First-principles data

* Pb4Sn4Se2Te3S3 [C2/m]: HSE06 (remark: doubtful: the cell and its end members may not have kept one structure) mixing energy relative to Pb2Sn2SeTe3 and Pb2Sn2SeS3 in the Cmmm structure 20.66 meV atom⁻¹